{"formula": "Sr3Zr2SnO9", "sg": "P4/mmm, #123", "case": "pressurized to 3 GPa", "xc": "DFT-LDA", "calculated band gap [eV]": 3.09}
{"formula": "TiNb2TaSi4", "sg": "Pmm2, #25", "case": "-2% [100] uniaxial strain", "xc": "DFT (PBEsol)", "lattice constant a [Å]": 3.284, "lattice constant b [Å]": 7.913, "lattice constant c [Å]": 4.714, "density [g/cm³]": 7.144, "mean distance to the nearest neighbour [Å]": 2.613, "shortest distance from Si to its first shell of neighbours [Å]": 2.591}
{"formula": "WMoS4", "sg": "Pmma, #51", "xc": "rev-vdW-DF2", "volume [Å³/atom]": 18.0}
{"formula": "α-magnesium", "case": "+1% (0001) biaxial strain", "xc": "EAM (force field)", "energy relative to the unstrained cell [meV/atom]": 1.271, "mean in-plane stress, positive in tension [GPa]": 0.889}
{"formula": "ThBi2", "sg": "P4/nmm, #129", "case": "pressurized to 1 GPa", "xc": "r2SCAN+SOC", "calculated band gap [eV]": 0.00}
{"formula": "MgPbPAs", "sg": "R3m, #160", "xc": "PET-MAD-S 1.6 (machine-learned potential)", "bulk modulus [GPa]": 47}
{"formula": "Al2PAs", "sg": "R3m, #160", "case": "-2.4% (0001) biaxial strain", "xc": "GFN1-xTB (tight binding)", "volume [Å³/atom]": 20.7}
{"formula": "WMo3S8", "sg": "Pmm2, #25", "case": "+1% (010) biaxial strain", "xc": "PBE+D3(BJ)", "longest distance from W to its first shell of neighbours [Å]": 2.411, "strain normal to the (010) plane [%]": -0.337}
{"formula": "TiVO4", "sg": "I-4m2, #119", "case": "pressurized to 8 GPa", "xc": "DFT (PBEsol)", "net moment [μB/atom]": 0.14}
{"formula": "WC2", "sg": "P6222, #180", "xc": "DFT (PBE)", "lowest optical phonon at the zone centre (negative if imaginary) [cm⁻¹]": -438.0}
{"formula": "InGaNAs", "sg": "R3m", "xc": "rSCAN", "remark": "doubtful", "density of states within about 0.2 eV of the Fermi level [states/eV per atom]": 0.270, "mean Fermi velocity [10⁵ m/s]": 3.612}
{"formula": "Ir4Ni4Ge3Si5", "sg": "Pm, #6", "case": "strained +1.8% in shear between [100] and [001]", "xc": "DFT (PBEsol)", "density of states within about 0.4 eV of the Fermi level [states/eV per atom]": 0.336, "energy relative to the unstrained cell [meV/atom]": 1.582, "shear stress [GPa]": 2.130}
{"formula": "ScTeCl", "case": "two-dimensional crystal, biaxial strain ε∥ = +3%", "xc": "DFT (PBE)", "calculated smallest direct gap [eV]": 1.623}
{"formula": "ReMoS2Se2", "case": "sheet, +1.5% biaxial strain in its plane", "xc": "rev-vdW-DF2", "remark": "doubtful", "work function [eV]": 4.28}
{"formula": "CsHgBr3", "sg": "I4/mcm, #140", "case": "pressurized to 0.5 GPa", "xc": "DFT-LDA", "remark": "doubtful: it includes the strain energy of another functional's geometry", "enthalpy relative to the Pm-3m structure [meV/atom]": -0.35}
{"formula": "TiNb3Ru8Al4", "sg": "R-3m, #166", "case": "ε_biax = +2.4% in the (0001) plane, all other strains zero", "xc": "MS2", "calculated band gap [eV]": 0.00}
{"formula": "YSc5N6", "sg": "Pmmm, #47", "case": "+1.6% (001) biaxial strain", "xc": "r2SCAN meta-GGA", "energy relative to the unstrained cell [meV/atom]": 8.158, "mean in-plane stress, positive in tension [GPa]": 7.014}
{"formula": "CoPd2NiGe4", "sg": "Pm, #6", "case": "-1.5% [001] uniaxial strain", "xc": "optB88-vdW", "density of states within about 0.2 eV of the Fermi level [states/eV per atom]": 0.320}
{"formula": "In3Al2GaSb3As3", "sg": "Cm, #8", "xc": "DFT (PBEsol)", "density of states within about 0.4 eV of the Fermi level [states/eV per atom]": 0.092}
{"formula": "Sb2Se2Te", "sg": "R3m, #160", "case": "-1% (0001) biaxial strain", "xc": "PET-OMat-S+D3(BJ) (machine-learned potential)", "remark": "without LO-TO splitting", "top optical phonon [cm-1]": 196}
{"formula": "SrSnHf2O6", "sg": "P4/mmm", "case": "at 2 GPa", "xc": "DFT (PBEsol)", "change in volume [%]": -1.093}
{"formula": "NbMoAl4", "sg": "F222, #22", "xc": "vdW-DF2", "remark": "doubtful: it includes the strain energy of another functional's geometry", "energy of formation [eV/atom]": -0.15}
{"formula": "TaNb2C3", "sg": "Immm", "case": "-1% biaxial strain in the (001) plane", "xc": "DFT (PBE)", "density of states within about 0.2 eV of the Fermi level [states/eV per atom]": 0.319}
{"formula": "Ta5Cr3Al2C6", "sg": "P3m1, #156", "case": "+1.5% (0001) biaxial strain", "xc": "DFT (PBE)", "volume [Å³/atom]": 12.2}